Simulation summary

- GaAlB2P4 in Cm: GGA-PBEsol (remark: doubtful) mean electronic relative permittivity 10.59, long-wavelength refractive index (mean over directions) 3.254
- rhombohedral SrHfO$_{3}$ (strontium hafnium oxide) in R$\bar{3}$, rhombohedral: r2SCAN+D3(BJ) mean electronic relative permittivity 3.629, long-wavelength refractive index (mean over directions) 1.905, birefringence (extraordinary less ordinary index) -0.089
- triclinic CsH$_{2}$N in P1, triclinic: LDA mean electronic relative permittivity 2.926, long-wavelength refractive index (mean over directions) 1.711
- tetragonal FrLiHgTe$_{2}$ (francium lithium mercury telluride) in I$\bar{4}$m2, tetragonal: GGA-PBEsol (remark: doubtful) mean electronic relative permittivity 8.072, long-wavelength refractive index (mean over directions) 2.841
- rhombohedral WZnMgCaO$_{6}$ in R3, rhombohedral: r²SCAN mean electronic relative permittivity 4.278, long-wavelength refractive index (mean over directions) 2.068, birefringence (extraordinary less ordinary index) 0.040
- orthorhombic Y$_{2}$Si$_{2}$CN$_{6}$ in Immm, orthorhombic: r²SCAN mean electronic relative permittivity 4.946, long-wavelength refractive index (mean over directions) 2.224
- orthorhombic PbMg$_{2}$GeN$_{4}$ in Pmn2$_{1}$, orthorhombic: r²SCAN (remark: doubtful) mean electronic relative permittivity 6.377, long-wavelength refractive index (mean over directions) 2.525
- monoclinic Hg$_{2}$Be$_{2}$Se$_{3}$S in Pm, monoclinic: GGA-PBEsol (remark: doubtful) mean electronic relative permittivity 8.706, long-wavelength refractive index (mean over directions) 2.950